According to LAK ΔSCF on r2SCAN geometries, an O atom (bonded to 2 Al at 1.83 to 1.89 Å and 1 La at 2.39 Å; bonded to the added La; 4.2 Å into the amorphous Al2O3 from the electrode's outer plane) at La on Al's site (3.6 Å into the amorphous Al2O3 from the electrode's outer plane) in a stack of amorphous Al2O3 between TiN(001) electrodes with 5.2 more O per nm² (remark: atoms' shifts narrowly missed their lab check; one small model of the interface; the stack has a lower, rebuilt form; includes a wider rearrangement of the stack; atoms move off their sites; the shift's zero is unsure by a few tenths of an eV) has an O 1s core-level shift relative to the mean binding energy 3 to 5.5 Å from the metal in defect-free amorphous Al2O3 of -0.94 eV.

At the r2SCAN ΔSCF level, an O atom (of a hydroxyl; neighbours Zn at 2.04 Å (which has 4 O), Zn at 2.12 Å (4 O), Zn at 2.21 Å (5 O); H at 0.972 Å; 0.97 Å from the defect) at interstitial H (charge -1; as a hydroxyl; nearest metals Zn at 2.4 Å, Zn at 2.6 Å, Zn at 2.7 Å, Zn at 2.7 Å and Zn at 2.9 Å) in amorphous In-Zn-O with In:Zn = 1:1 (remark: a learned potential made the glass; it may ionize in a larger cell; metals trap two of the electrons, and in HSE06 such forms are almost never as stable as charge +1; includes a lasting rearrangement of the glass; without the cell's charged background, about 0.2 eV higher per unit of positive charge) shows an O 1s XPS binding energy shift vs. the mean over O atoms in the defect-free film of 1.78 eV.

At the PBEsol ΔSCF on r2SCAN+rVV10 geometries level, an O atom (bonded to C and Si, and to Hf of the surface; one of 2 alike) of intact adsorbed Si(nPr)(OMe)3 on (-111)-oriented monoclinic HfO2 after surface hydroxylation (2.3 × 10¹⁴ terminal and 2.3 × 10¹⁴ bridging OH groups/cm²) (0.76 nm⁻² coverage) (remark: not checked against measurements) shows a core-level O 1s binding-energy shift (relative to O bonded to C and Si in gaseous Si(nPr)(OMe)3) of -0.85 eV.

At the HSE06 ΔSCF on r2SCAN geometries level, an O atom (neighbours Ga at 1.80 Å (which has 4 O), In at 2.14 Å (6 O), In at 2.15 Å (5 O)) in amorphous oxide with a metal composition of In:Ga:Zn = 1:2:1 (sample 1, generated by quenching, no defect introduced) (remark: not checked against measurements; a learned potential made the glass) shows an O 1s XPS binding energy shift vs. the mean over O atoms in the defect-free film of -0.40 eV.

At the HSE06 ΔSCF on r2SCAN geometries level, the Te_O defect in α-aluminum(III) oxide (R-3c) (charge 0, atom: O with 4 Al at 1.74 to 2.07 Å, 3.9 Å from the defect) (remark: such values missed their lab check) shows an O 1s BE shift vs. pristine crystal of 0.55 eV.

According to HSE06 ΔSCF, an O atom (bonded to 3 Al at 1.78 to 2.00 Å; 6.4 Å from the defect's centre; 5.0 Å into the amorphous Al2O3 from the interface at the Ga face (0001) of Al0.25Ga0.75N) at an O vacancy (charge +1; spin moment 1 μB; 3.2 Å into the amorphous Al2O3 from the interface at the N face (000-1) of Al0.25Ga0.75N) in a stack of Al2O3/Al0.25Ga0.75N(0001) (remark: atoms' shifts narrowly missed their lab check; one small model of the interface; the glass has partly ordered; the mean of any spin-split line) has a ΔE_B(O 1s) relative to the same atom in the defect-free system of 0.23 eV.

According to HSE06 ΔSCF, an O atom (bonded to 1 Si at 1.62 Å and 2 Hf at 2.14 to 2.17 Å; 0.5 Å into the amorphous HfO2 from the SiO2/HfO2 interface nearest the channel's upper face) in a stack of HfO2/SiO2 on Si(110) (remark: atoms' shifts narrowly missed their lab check; one small model of the interface; includes this model's interface dipole) has an O 1s core-level shift (CLS) from the average BE inside the amorphous SiO2 covering the channel's upper face of -0.49 eV.

According to r2SCAN ΔSCF, an O atom (of a hydroxyl; neighbours In at 2.29 Å (which has 6 O), In at 2.32 Å (5 O), In at 2.37 Å (4 O); H at 0.977 Å; 0.98 Å from the defect) at interstitial H (charge -1; as a hydroxyl; nearest metals In at 2.7 Å, In at 2.8 Å, In at 2.8 Å, Ga at 2.9 Å and Zn at 3.3 Å) in amorphous oxide with a metal composition of In:Ga:Zn = 3:1:2 (remark: a learned potential made the glass; it may ionize in a larger cell; metals trap two of the electrons, and in HSE06 such forms are almost never as stable as charge +1; without the cell's charged background, about 0.2 eV higher per unit of positive charge) has an O 1s XPS binding energy shift vs. the mean over O atoms in the defect-free film of 1.50 eV.